Simulation summary

triclinic ordered AgIn₀.₅Ga₀.₅Se₀.₅Te₁.₅ (#1)
functional: AM05
remark: doubtful: the gap is so narrow that the bands may be inverted
harmonic mean of the directional hole effective masses: 0.079 m_e

monoclinic ordered Ba₂Zn₀.₅Hg₀.₅O₃ (#9)
functional: r²SCAN
remark: doubtful
harmonic mean of the directional hole effective masses: 2.984 m_e

CdHgGeSiP4 (I-4)
functional: BEEF-vdW
harmonic mean of the directional hole effective masses: 0.190 m_e
mixing energy relative to Cd₂GeSiP₄ and Hg₂GeSiP₄ in the I4̄ structure: 0.035 meV/atom

orthorhombic ordered CsK₀.₂₅Rb₀.₇₅HgTe (#16)
functional: r²SCAN
harmonic mean of the directional hole effective masses: 0.857 m_e
mixing energy relative to CsRbHgTe and CsKHgTe in the P4222 structure: 2.637 meV/atom

tetragonal Ag₂BGaS₄ (#82)
functional: r2SCAN+rVV10
harmonic mean of the directional hole effective masses: 0.826 m_e

rhombohedral GeHfO₃ (#160)
functional: r²SCAN
harmonic mean of the directional hole effective masses: 1.522 m_e

monoclinic AgInMgSe₃ (#8)
functional: r²SCAN
remark: doubtful
harmonic mean of the directional hole effective masses: 0.867 m_e

tetragonal ordered CuIn₀.₅Al₀.₅Te₂ (#121)
functional: r²SCAN
harmonic mean of the directional hole effective masses: 0.230 m_e
Hill shear modulus: 24.23 GPa
Young's modulus E in the Hill approximation: 63.04 GPa
elastic constant C11: 72.75 GPa
elastic constant C12: 43.06 GPa
elastic constant C13: 42.36 GPa

rhombohedral ordered PbS₀.₂Te₀.₈ (#166)
functional: vdW-DF3-opt1
harmonic mean of the directional hole effective masses: 0.126 m_e

monoclinic ordered Hf₀.₇₅Ti₀.₂₅S₁.₂₅Se₀.₇₅ (#8), nanosheet, number of layers: 2
functional: LDA
harmonic mean of the directional hole effective masses: 0.201 m_e

orthorhombic ordered Mg₀.₅Zn₀.₅Se₀.₁₂₅Te₀.₈₇₅ (#25)
functional: r²SCAN
harmonic mean of the directional hole effective masses: 0.368 m_e
Hill shear modulus: 18.32 GPa
Young's modulus E in the Hill approximation: 48.27 GPa
mixing energy relative to Mg₈SeTe₇ and Zn₈SeTe₇ in the Pmm2 structure: 18.79 meV/atom
Voigt-Reuss-Hill Poisson ratio ν_VRH: 0.318
polycrystalline longitudinal sound velocity: 3.875 km/s

tetragonal Cl₅FPb₂ (#107)
functional: HSE06
harmonic mean of the directional hole effective masses: 0.928 m_e